Calculated properties

Q: What does PBEsol on HSE06 geometries give for the Si-H pair (Si_{Ga}–H_{i}) in zincblende GaAs (F-43m, No. 216) (charge +1, spin 1/2, about C3v symmetry, nucleus: Ga with 4 As at 2.44 to 2.46 Å, 5.88 Å from the atom with the most spin, mean of 3 alike) (remark: this charge is never the stable one; the isotropic part lacks core polarization)?
A: The A_iso(⁶⁹Ga) is 54.5 MHz and the Ga-69 dipolar hyperfine constant A_dip (A∥ = A_iso + 2A_dip) is 3.56 MHz.

Q: What does HSE06 give for Fe on Ga's site next to Li on Ga's site in wurtzite GaN (P63mc) (charge -1, spin 3, about Cs symmetry, nucleus: Ga with 4 N at 1.92 to 1.95 Å, 5.23 Å from the atom with the most spin) (remark: a state with opposed spins is lower; not HSE06's ground state; the isotropic part lacks core polarization)?
A: The A_iso(⁶⁹Ga) is -16.1 MHz and the Ga-69 dipolar hyperfine constant A_dip (A∥ = A_iso + 2A_dip) is 0.48 MHz.

Q: What does DD-PBE0 on HSE06 geometries give for the S-Zn pair (S_{O}–Zn_{Ga}) in beta-Ga2O3 (C2/m, No. 12) (charge 0, spin 1/2, on the Ga site with 4 O at a mean 1.84 Å and the O site with 3 Ga at a mean 1.91 Å, about Cs symmetry, nucleus: Ga with 4 O at 1.83 to 1.88 Å, 3.21 Å from the atom with the most spin, mean of 2 alike) (remark: this charge is never the stable one; the isotropic part lacks core polarization)?
A: The A_iso(⁶⁹Ga) is -13.2 MHz and the Ga-69 dipolar hyperfine constant A_dip (A∥ = A_iso + 2A_dip) is 0.33 MHz.

Task: estimate the HSE06 result for the N-Si pair (N_{P}–Si_{Ga}) in cubic GaP (charge 0, spin 1/2, about Cs symmetry, nucleus: Ga with 1 N at 2.14 Å and 3 P at 2.39 to 2.40 Å, 3.32 Å from the atom with the most spin, mean of 2 alike) (remark: probably depends on the cell's size; the isotropic part lacks core polarization).
Answer: A_iso(⁶⁹Ga) 515 MHz and Ga-69 dipolar hyperfine constant A_dip (A∥ = A_iso + 2A_dip) 10.4 MHz